With r²SCAN, we obtain for substitutional Ta on Cu sites at the θ-CuAl$_2$ (101)[010] symmetric tilt boundary (1.08 solute atoms per nm²) (remark: not checked against measurements; a lower structure of the clean boundary exists) an E$_{seg}$ (best site, relative to the matching site in bulk CuAl$_2$, negative if bound) of -0.72 eV.